Compound & Space group & Theory & Result \\
\hline
hexagonal Gd2Zn6Ge3 & P-62m, no. 189 & r2SCAN & incompressibility 88 GPa \\
cubic V2WRe(1 1 0) slab & Fm-3m, no. 225 & r2SCAN & surface energy σ 3.4 J/m2 \\
monoclinic AgV3O8 & P21/m, no. 11 & r2SCAN & incompressibility 61 GPa \\
γ2-Mn5Al8 & R3m & r2SCAN & theoretical density 4.33 g/cm^3; E_hull (compound itself excluded from the hull) 107 meV/atom; cohesive energy (E_coh) 3.63 eV atom⁻¹; total DOS at the Fermi energy 0.41 per eV per atom \\
orthorhombic La2ZrO5(2 1 0) slab & Pnma, no. 62 & HSE06, as a correction to r²SCAN+rVV10 & ionisation energy calculated with HSE06 6.79 eV; HSE06 electron affinity of the most stable surface 1.21 eV \\
trigonal CdSb4Se7 & P-3m1, no. 164 & r²SCAN+rVV10 & G-modulus 21 GPa; elastic modulus (E) 54 GPa \\
triclinic Y15CoSe16S16 & P1, no. 1 & r2SCAN & magnetization M 0.0 μB per atom \\
zircon-type LuVO4(1 0 0) slab & I41/amd, no. 141 & band alignment in G0W0 (on r²SCAN's bands) & ionization energy (G0W0) 9.13 eV; G0W0 electron affinity of the most stable surface 4.02 eV \\